DFT results

CrRu$_{2}$Be (Fm$\bar{3}$m, No. 225)
functional: GGA-PBEsol
average DOS within approximately ±0.4 eV of the Fermi level: 0.713 states/eV per atom